Calculated properties

Au on Zr's site in ZrB2 (P6/mmm) (rich limits set by the pure elements or spontaneous vacancies, ignoring other compounds) was studied in r2SCAN meta-GGA (remark: not checked against measurements; may not be converged with the cell's size), where its dissolution energy of Au from bulk Au (Zr-rich) equals 6.74 eV and its dissolution energy of Au from bulk Au (B-rich) equals 3.54 eV. Substitutional Al on the Si site (Al_{Si}) in iridium monosilicide (IrSi) (#62) (rich limits set by the pure elements or spontaneous vacancies, ignoring other compounds) was studied in optB86b-vdW on r2SCAN geometries (remark: not checked against measurements), where its dissolution energy of Al from bulk Al (Ir-rich) equals -1.12 eV and its dissolution energy of Al from bulk Al (Si-rich) equals 0.17 eV. Interstitial S in PtAl2 (Fm-3m) (most stable site, S takes a site of Pt and pushes that atom out, S next to 8 Al, host Pt displaced off the lattice sites, S taken from H2S with release of H2) was studied in PBEsol on rescaled r2SCAN geometries (remark: not checked against measurements; the lowest interstitial has a host atom off its site, which may take a high barrier to reach; in the undisturbed crystal it would dissolve less, bind to vacancies much more strongly and perhaps move faster), where its solution energy E_sol excluding zero-point energy equals -0.17 eV and its ZPE-corrected solution energy (ZPE from r2SCAN) equals -0.27 eV. Substitutional Ta on the Ni site (Ta_{Ni}) in trinickel silicide (Ni3Si) (#221) (rich limits set by the pure elements or spontaneous vacancies, ignoring other compounds) was studied in optB86b-vdW on r2SCAN geometries (remark: not checked against measurements), where its dissolution energy of Ta from bulk Ta (Ni-rich) equals 0.96 eV and its dissolution energy of Ta from bulk Ta (Si-rich) equals 0.36 eV. Within HSE06 on r2SCAN geometries, an extra Sr atom in phosphosilicate glass with one P to eight Si (charge 0, mean over cells' lowest sites) (remark: not checked against measurements; the glass is a bond-switching model) is found to have a solution energy relative to a free Sr atom of -3.58 eV. Within RPBE on r2SCAN geometries, Be in an interstitial position (Be_{i}) in titanium disilicide (TiSi2) (#70) (remark: not checked against measurements) is found to have a solution energy of Be relative to bulk Be of 0.91 eV. Substitutional Rh on the Mo site (Rh_{Mo}) in molybdenum mononitride (MoN) (#62) was studied in optB86b-vdW on r2SCAN geometries (remark: not checked against measurements; the perfect host can distort, which makes this less sure), where its defect formation energy of dissolved Rh, chemical potentials fixed by bulk Rh and bulk Mo equals 2.39 eV. Within r2SCAN meta-GGA, substitutional vanadium on the Ti site in AlTiN2 (#141) (an ordered alloy) (remark: not checked against measurements) is found to have a defect formation energy of dissolved V, chemical potentials fixed by bulk V and bulk Ti of 0.94 eV. Within PBEsol on r2SCAN geometries, substitutional K on the Ru site (K_{Ru}) in Al3Ru2 (#139) (rich limits set by the pure elements or spontaneous vacancies, ignoring other compounds) (remark: not checked against measurements; may not be converged with the cell's size) is found to have a dissolution energy of K from bulk K (Ru-rich) of 6.37 eV and a dissolution energy of K from bulk K (Al-rich) of 4.70 eV. Within rev-vdW-DF2 on r2SCAN+rVV10 geometries, one NH3 molecule in borosilicate glass (BSG) with 4 B atoms per 15 Si atoms (Si30B8O72 cell) (at one cell's lowest site, centred 2.13 Å from the nearest atom of the undisturbed glass, closest contact N to B 1.66 Å) (remark: not checked against measurements; the glass is a bond-switching model) is found to have an insertion energy (from the gas phase, negative when bound) of -0.99 eV. One Xe atom in normal-density amorphous SiO2 generated by bond switching (at one cell's lowest site, centred 3.22 Å from the nearest atom of the undisturbed glass, closest contact Xe to O 3.30 Å) was studied in PBE0-D3(BJ) on r2SCAN+rVV10 geometries (remark: not checked against measurements; the glass is a bond-switching model), where its insertion energy (from the gas phase, negative when bound) equals -0.26 eV. Within PBEsol on r2SCAN geometries, Li on Al's site in OsAl (Pm-3m) (remark: not checked against measurements) is found to have a defect formation energy of dissolved Li, chemical potentials fixed by bulk Li and bulk Al of 2.27 eV.